Ti-substituted Pbca Hf0.5Zr0.5O2 (antipolar orthorhombic), Ti/(all cations) = 12.5%, Hf14Zr14Ti4O64 SQS supercell, one configuration, matched to the polar phase's (111) plane at 0% biaxial strain, own lowest-energy orientation by r2SCAN meta-GGA (remark: not checked against measurements) → relative energy (polar Pca2_1 film = 0) -2.0 meV per formula unit
antipolar o-ZrO2 (Pbca) with 6.25% Nd cation substitution compensated by 1.56% vacancies on the O sublattice, Zr30Nd2O63 SQS supercell, one configuration, matched to the polar phase's (001) plane at -2% biaxial strain, own lowest-energy orientation by HSE06 on r2SCAN+rVV10 geometries (remark: not checked against measurements) → relative energy (polar Pca2_1 film = 0) -27.7 meV per formula unit
O-deficient, Sr-doped monoclinic HfO2 (P21/c), 6.25% of cation sites holding Sr and 3.12% of O sites empty for charge neutrality, Hf30Sr2O62 SQS supercell, one configuration, matched to the polar phase's (001) plane at -2% biaxial strain, own lowest-energy orientation by r2SCAN meta-GGA (remark: not checked against measurements) → relative energy (polar Pca2_1 film = 0) -5.6 meV per formula unit
antipolar o-ZrO2 (Pbca) with 6.25% Ga cation substitution compensated by 1.56% vacancies on the O sublattice, Zr30Ga2O63 SQS supercell, one configuration, matched to the polar phase's (111) plane at +2% biaxial strain, own lowest-energy orientation by DFT (PBEsol) (remark: not checked against measurements) → relative energy (polar Pca2_1 film = 0) 12.6 meV per formula unit
monoclinic (P21/c) Hf0.5Zr0.5O2 with Be on 3.12% of the cation sites and compensating vacancies on 1.56% of the O sites, clamped to the polar phase's (001) plane at 0% biaxial strain, in its own lowest orientation, one quasi-random Zr16Hf15BeO63 cell by r2SCAN+rVV10 (remark: not checked against measurements) → relative energy (polar Pca2_1 film = 0) -36.2 meV per formula unit
tetragonal (P42/nmc) Hf0.5Zr0.5O2 with Er on 6.25% of the cation sites and compensating vacancies on 1.56% of the O sites, clamped to the polar phase's (111) plane at 0% biaxial strain, in its own lowest orientation, one quasi-random Hf15Zr15Er2O63 cell by r2SCAN meta-GGA (remark: the same calculation in r2SCAN+rVV10 missed its lab check) → relative energy (polar Pca2_1 film = 0) 26.9 meV per formula unit
tetragonal P42/nmc HfO2 with La substituting 6.25% of the cation sites and charge-compensating vacancies on 1.56% of the O sites, Hf30La2O63 SQS supercell, one configuration, matched to the polar phase's (111) plane at -2% biaxial strain, own lowest-energy orientation by DFT-LDA (remark: the same calculation in r2SCAN+rVV10 missed its lab check; the tetragonal cell is distorted, and is tetragonal only on average) → relative energy (polar Pca2_1 film = 0) 0.3 meV per formula unit
O-deficient, Y-doped monoclinic HfO2 (P21/c), 6.25% of cation sites holding Y and 1.56% of O sites empty for charge neutrality, Hf30Y2O63 SQS supercell, one configuration, matched to the polar phase's (001) plane at -1% biaxial strain, own lowest-energy orientation by r2SCAN+rVV10 (remark: not checked against measurements) → relative energy (polar Pca2_1 film = 0) -24.0 meV per formula unit
tetragonal P42/nmc Hf0.5Zr0.5O2 with Sr substituting 6.25% of the cation sites and charge-compensating vacancies on 3.12% of the O sites, Hf15Zr15Sr2O62 SQS supercell, one configuration, matched to the polar phase's (111) plane at -2% biaxial strain, own lowest-energy orientation by DFT-LDA (remark: the same calculation in r2SCAN+rVV10 missed its lab check; the tetragonal cell is distorted, and is tetragonal only on average) → relative energy (polar Pca2_1 film = 0) -45.8 meV per formula unit
antipolar o-Hf0.5Zr0.5O2 (Pbca) with 3.12% Ba cation substitution compensated by 1.56% vacancies on the O sublattice, Zr16Hf15BaO63 SQS supercell, one configuration, matched to the polar phase's (111) plane at -3% biaxial strain, own lowest-energy orientation by r2SCAN meta-GGA (remark: not checked against measurements) → relative energy (polar Pca2_1 film = 0) -33.9 meV per formula unit
monoclinic (P21/c) Hf0.5Zr0.5O2 with Ba on 6.25% of the cation sites and compensating vacancies on 3.12% of the O sites, clamped to the polar phase's (111) plane at +2% biaxial strain, in its own lowest orientation, one quasi-random Hf15Zr15Ba2O62 cell by DFT-LDA (remark: not checked against measurements; the polar phase is strongly distorted) → relative energy (polar Pca2_1 film = 0) -0.9 meV per formula unit
oxygen-deficient ferroelectric o-phase Hf0.5Zr0.5O2 (Pca2_1), uncompensated, O-site vacancy fraction 1.56%, Hf16Zr16O63 SQS supercell, one configuration, matched to the polar phase's (111) plane at 0% biaxial strain, own lowest-energy orientation by r2SCAN meta-GGA (remark: not checked against measurements) → relative energy (polar Pca2_1 film = 0) 0.0 meV per formula unit
monoclinic (P21/c) Hf0.5Zr0.5O2 with Zn on 3.12% of the cation sites and compensating vacancies on 1.56% of the O sites, clamped to the polar phase's (111) plane at 0% biaxial strain, in its own lowest orientation, one quasi-random Zr16Hf15ZnO63 cell by DFT-LDA (remark: not checked against measurements; the monoclinic phase is strongly distorted) → relative energy (polar Pca2_1 film = 0) 56.2 meV per formula unit
tetragonal P42/nmc HfO2 with In substituting 6.25% of the cation sites and charge-compensating vacancies on 1.56% of the O sites, Hf30In2O63 SQS supercell, one configuration, matched to the polar phase's (111) plane at +2% biaxial strain, own lowest-energy orientation by r2SCAN+rVV10 (remark: this method missed its lab check; the tetragonal cell is distorted, and is tetragonal only on average) → relative energy (polar Pca2_1 film = 0) 31.3 meV per formula unit
monoclinic (P21/c) ZrO2 with La on 6.25% of the cation sites and compensating vacancies on 1.56% of the O sites, clamped to the polar phase's (001) plane at +3% biaxial strain, in its own lowest orientation, one quasi-random Zr30La2O63 cell by r2SCAN+rVV10 (remark: not checked against measurements) → relative energy (polar Pca2_1 film = 0) -64.1 meV per formula unit
O-deficient, Y-doped monoclinic Hf0.5Zr0.5O2 (P21/c), 12.5% of cation sites holding Y and 3.12% of O sites empty for charge neutrality, Hf14Zr14Y4O62 SQS supercell, one configuration, matched to the polar phase's (001) plane at 0% biaxial strain, own lowest-energy orientation by HSE06 on r2SCAN+rVV10 geometries (remark: not checked against measurements) → relative energy (polar Pca2_1 film = 0) -29.2 meV per formula unit